Computed values

With r2SCAN-D4//PBE0-D3(BJ), we obtain for the gas-phase reaction Zn(C2H5)F → Zn(C2H5) + F (remark: not checked against measurements) a reaction enthalpy at 298 K of 529.0 kJ/mol.

Calculations on the gas-phase reaction La(NMe2)3 + NH3 → La(NH2)(NMe2)2 + HNMe2 with ωB97M(2)//PBE0-D3(BJ) (remark: not checked against measurements) yield a reaction enthalpy at 298 K of 2.7 kJ/mol.

With ωB97M-V//ωB97X-D3(BJ), we obtain for MoO2Cl2 + AlH(CH3)2 → MoH(O)2Cl + Al(CH3)2Cl (gas-phase ligand exchange) (remark: not checked against measurements) an enthalpy of reaction at 298 K of -52.1 kJ/mol, a molar Gibbs energy change on reaction at 100 °C and a pressure of 1 bar of -55.3 kJ/mol, a molar Gibbs energy change on reaction at 200 °C and a pressure of 1 bar of -56.2 kJ/mol, a molar Gibbs energy change on reaction at 300 °C and a pressure of 1 bar of -57.0 kJ/mol and a molar Gibbs energy change on reaction at 400 °C and a pressure of 1 bar of -57.8 kJ/mol.

With r2SCAN+rVV10//PBE0-D3(BJ), we obtain for the gas-phase reaction Ni(acac)2 → Ni(acac) + acac (acac: acetylacetonate) (remark: not checked against measurements; a ground state's spin is unsure) a reaction enthalpy at 298 K of 399.1 kJ/mol.

With CCSD(T)//ωB97X-D3(BJ), we obtain for TaBr5 + Al(CH3)2Cl → TaBr4Cl + Al(CH3)2Br (gas-phase ligand exchange) (remark: not checked against measurements) an enthalpy of reaction at 298 K of -0.1 kJ/mol.

With r2SCAN-D4//ωB97X-D3(BJ), we obtain for the gas-phase protolysis Rh(C2H4)2(acac) + CH3OH → Rh(C2H4)2(CH3O) + Hacac (Hacac: acetylacetone (enol), acac: acetylacetonate) (remark: the same calculation in ωB97M-V missed its lab check on transition metals' reaction enthalpies) an enthalpy of reaction at 298 K of 123.7 kJ/mol.

Calculations on the gas-phase reaction Ti(nPr)(OMe)3 → TiH(OMe)3 + propene with ωB97M-V//PBE0-D3(BJ) (remark: not checked against measurements) yield a reaction enthalpy at 298 K of 109.3 kJ/mol, a free energy change ΔG for the reaction at 298 K, 1 bar of 61 kJ/mol, a free energy change ΔG for the reaction at 500 K, 1 bar of 26 kJ/mol and a free energy change ΔG for the reaction at 700 K, 1 bar of -10 kJ/mol.

With CCSD(T)//PBE0-D3(BJ), we obtain for the gas-phase reaction Pd(Me-amd)2 + H2O → Pd(OH)(Me-amd) + HMe-amd (Me-amd: N,N'-dimethylacetamidinato) (remark: not checked against measurements) a reaction enthalpy at 298 K of 147.9 kJ/mol.

With PW6B95-D3(BJ)//ωB97X-D3(BJ), we obtain for the gas-phase silylation MoOCl4 + SiH4 → MoO(SiH3)Cl3 + HCl (remark: not checked against measurements) an enthalpy of reaction at 298 K of 25.5 kJ/mol.

Calculations on the gas-phase ligand exchange WO2Cl2 + Zn(C2H5)2 → WO2(C2H5)Cl + Zn(C2H5)Cl with PBE0-D3(BJ)//ωB97X-D3(BJ) (remark: not checked against measurements) yield an enthalpy of reaction at 298 K of -54.6 kJ/mol.

With ωB97M-V//ωB97X-D3(BJ), we obtain for the gas-phase reaction Ru(EtCp)(dmpd) + SiH(NH2)3 → RuH(dmpd) + Si(NH2)3(cyclo[C(CH2CH3)CHCHCHCH]) (second reactant: a molecular model of a hydride on nitride; surface modeled: silicon nitride; dmpd: 2,4-dimethylpentadienyl) (remark: not checked against measurements) an enthalpy of reaction at 298 K of 297.2 kJ/mol, a molar Gibbs energy change on reaction at 100 °C and a pressure of 1 bar of 285.0 kJ/mol, a molar Gibbs energy change on reaction at 200 °C and a pressure of 1 bar of 281.9 kJ/mol, a molar Gibbs energy change on reaction at 300 °C and a pressure of 1 bar of 278.7 kJ/mol and a molar Gibbs energy change on reaction at 400 °C and a pressure of 1 bar of 275.4 kJ/mol.

With ωB97M-V//PBE0-D3(BJ), we obtain for the gas-phase reaction SiCl3N(C(CH3)(NCH3))(CH3) → CH3NC(CH3)NCH2 + SiHCl3 (remark: not checked against measurements) a reaction enthalpy at 298 K of 213.5 kJ/mol.

With PBE0-D3(BJ), we obtain for the gas-phase reaction MoOBr3 + SiH4 → Mo(O)HBr2 + SiH3Br (remark: not checked against measurements) a reaction enthalpy at 298 K of 20.1 kJ/mol and a molar reaction entropy Δ_rS_m at 298 K and 1 bar of 18 J/(mol K).

Calculations on the gas-phase abstraction Pt(MeCp)(CH3)3 + OH → Pt(cyclo[C(CH2)CHCHCHCH])(CH3)3 + H2O with ωB97M-V//ωB97X-D3(BJ) (remark: this method missed its lab check on transition metals' reaction enthalpies) yield an enthalpy of reaction at 298 K of -102.6 kJ/mol, a molar Gibbs energy change on reaction at 100 °C and a pressure of 1 bar of -103.5 kJ/mol, a molar Gibbs energy change on reaction at 200 °C and a pressure of 1 bar of -104.4 kJ/mol, a molar Gibbs energy change on reaction at 300 °C and a pressure of 1 bar of -105.4 kJ/mol and a molar Gibbs energy change on reaction at 400 °C and a pressure of 1 bar of -106.5 kJ/mol.

With ωB97M-V//PBE0-D3(BJ), we obtain for the gas-phase reaction SiCl3(OtBu) → SiCl3(OH) + Me2C=CH2 (remark: not checked against measurements) a reaction enthalpy at 298 K of 67.6 kJ/mol, a free energy change ΔG for the reaction at 298 K, 1 bar of 12 kJ/mol, a free energy change ΔG for the reaction at 500 K, 1 bar of -28 kJ/mol and a free energy change ΔG for the reaction at 700 K, 1 bar of -67 kJ/mol.

Calculations on the gas-phase reaction Hf(MeCp)2(CH3)2 + HOSiH2OSiH2OH → Hf(OSiH2OSiH2OH)(MeCp)2(CH3) + CH4 (second reactant: a molecular model of a pair of neighbouring silanols; surface modeled: silica) with r2SCAN-D4//ωB97X-D3(BJ) (remark: not checked against measurements) yield an enthalpy of reaction at 298 K of -213.1 kJ/mol.

Calculations on the gas-phase reaction MoCpEt(CO)3 + NH3 → MoEt(NH2)(CO)3 + CpH with r2SCAN-D4//PBE0-D3(BJ) (remark: not checked against measurements) yield a reaction enthalpy at 298 K of 169.4 kJ/mol.

Calculations on the gas-phase oxidative addition Ru(CH2CHCHCH2)(CO)2 + SiH4 → RuH(CH2CHCHCH2)(SiH3)(CO)2 with r2SCAN-D4//ωB97X-D3(BJ) (remark: the same calculation in ωB97M-V missed its lab check on transition metals' reaction enthalpies; the bond is only partly broken in the product) yield an enthalpy of reaction at 298 K of -106.1 kJ/mol.

With r2SCAN-D4//PBE0-D3(BJ), we obtain for the gas-phase reaction CFCOH → CHF + CO (remark: not checked against measurements) a reaction enthalpy at 298 K of 70.8 kJ/mol.

With r2SCAN-D4//PBE0-D3(BJ), we obtain for the gas-phase reaction RhCp(CO)2 + NH3 → Rh(NH2)(CO)2 + CpH (remark: not checked against measurements) a reaction enthalpy at 298 K of 173.0 kJ/mol.

With ωB97M(2)//PBE0-D3(BJ), we obtain for the gas-phase reaction Co(EtCp)2 + H2O → Co(EtCp)(OH) + EtCpH (remark: not checked against measurements; far from the other functionals; a ground state's spin is unsure) a reaction enthalpy at 298 K of 236.1 kJ/mol.

Calculations on the gas-phase reaction Si(NCO)4 + HF → SiF(NCO)3 + HNCO with PBE0-D3(BJ) (remark: not checked against measurements) yield a reaction enthalpy at 298 K of -44.7 kJ/mol and a molar reaction entropy Δ_rS_m at 298 K and 1 bar of 39 J/(mol K).

With RPBE//PBE0-D3(BJ), we obtain for the gas-phase reaction Al(CH2CHCH2)(N(CH3)2)2 → Al(N(CH3)2) + CH3N(CH3)CH2CHCH2 (remark: not checked against measurements) a reaction enthalpy at 298 K of 180.5 kJ/mol.

Calculations on SnCl4 + SiH2I2 → SnCl3I + SiH2ClI (gas-phase ligand exchange) with CCSD(T)//ωB97X-D3(BJ) (remark: not checked against measurements) yield an enthalpy of reaction at 298 K of -35.9 kJ/mol.